Calculated properties

Formula  Space group  System  Method  Result
rhombohedral Mn₈TaZr₃  R3m  ferromagnetic  PBEsol  density of states N(E) averaged over approximately EF ± 0.4 eV 1.279 states/eV per atom; degree of spin polarisation around EF 19.31 %; max. atomic spin moment ms 0.843 Bohr magnetons
orthorhombic SnZrTe₁₀  Amm2  2 GPa  rev-vdW-DF2  density of states N(E) averaged over approximately EF ± 0.4 eV 0.446 states/eV per atom
SrIr2In9  P6/mmm  +1.2% biaxial strain in the (11-20) plane  r²SCAN  density of states N(E) averaged over approximately EF ± 0.4 eV 0.253 states/eV per atom; strain energy 2.163 meV/atom; average in-plane stress (σxx + σyy)/2 (tensile > 0) 1.184 GPa
rhombohedral Mn₁₂Si₅  R32  -  WC  density of states N(E) averaged over approximately EF ± 0.4 eV 1.081 states/eV per atom; degree of spin polarisation around EF -1.20 %; max. atomic spin moment ms 2.469 Bohr magnetons
rhombohedral NiCo₃Ta₂Si₆  R3m  3 GPa  vdW-DF-C09  density of states N(E) averaged over approximately EF ± 0.4 eV 0.349 states/eV per atom
Zr3TaC2  Pm  -  HSEsol+SOC  density of states N(E) averaged over approximately EF ± 0.4 eV 0.494 states/eV per atom
Ti7Ge4  R-3m  -  EV93  density of states N(E) averaged over approximately EF ± 0.4 eV 0.935 states/eV per atom
trigonal W₄ZrSe₁₀  P3̄m1  -  rev-vdW-DF2  density of states N(E) averaged over approximately EF ± 0.4 eV 0.452 states/eV per atom
orthorhombic Ru₃CoMn₂Ca₃As₆  F222  in the Ca₃Mn₂CoRu₃P₆ lattice  PBEsol  density of states N(E) averaged over approximately EF ± 0.4 eV 0.564 states/eV per atom; degree of spin polarisation around EF -23.66 %; max. atomic spin moment ms 1.004 Bohr magnetons
rhombohedral Ni₇W₆  R3̄m  (0001) biaxial strain, ε = +1%  r²SCAN-L  density of states N(E) averaged over approximately EF ± 0.4 eV 1.097 states/eV per atom
NbHfPt2Se8  C2/m  on the lattice of NbHfPt2S8  rev-vdW-DF2  density of states N(E) averaged over approximately EF ± 0.4 eV 0.309 states/eV per atom
monoclinic AlWO₄  Cm  -  vdW-DF2  density of states N(E) averaged over approximately EF ± 0.4 eV 0.194 states/eV per atom
Pd2CoNiSb8  P-1  +1.5% biaxial strain in the (001) plane  LDA  density of states N(E) averaged over approximately EF ± 0.4 eV 0.492 states/eV per atom
monoclinic Ni₂CrMn₅Mo₄  C2/m  -  LDA  density of states N(E) averaged over approximately EF ± 0.4 eV 1.010 states/eV per atom
Y2C3  I-43d  at 16 GPa  PBEsol  density of states N(E) averaged over approximately EF ± 0.4 eV 0.350 states/eV per atom
FeCo2Ni2Pt  Cm  -  PBEsol  density of states N(E) averaged over approximately EF ± 0.4 eV 1.053 states/eV per atom; degree of spin polarisation around EF -45.35 %; max. atomic spin moment ms 2.737 Bohr magnetons